Computed values

SiGe (F-43m) with V on 3.12% of the Ge sites (7.3×10²⁰ cm⁻³), ordered alloy, periodic array of neutral dopants, at the undoped r2SCAN lattice, no spin-orbit coupling by TASK on r2SCAN geometries (remark: not checked against measurements) -> mean energy of the minority-spin V d level in the conduction band above the valence band edge 2.36 eV, minority-spin V d conduction-band level bottom above the VBM 1.83 eV, top of the spin-minority V d states lying in the conduction band relative to the valence band maximum 2.70 eV, filling of the minority-spin CB level with V d character 0.0 %, minority-spin V d conduction-band level weight on V 29 %